HSE gives the Sn_Ga–V_Ga complex in cubic GaAs (charge -1, spin 1/2, about C1 symmetry, nucleus: As with 4 Ga at 2.45 to 2.48 Å, 4.07 Å from the atom with the most spin, the higher in isotropic coupling's size of 2 such) (remark: probably depends on the cell's size; sensitive to the k-mesh; the isotropic part lacks core polarization; in a test radical the isotropic part was over 25% off the all-electron value) an isotropic ⁷⁵As hyperfine coupling a of 22.0 MHz and an axial ⁷⁵As hyperfine coupling b (A∥ = a + 2b) of 19.1 MHz.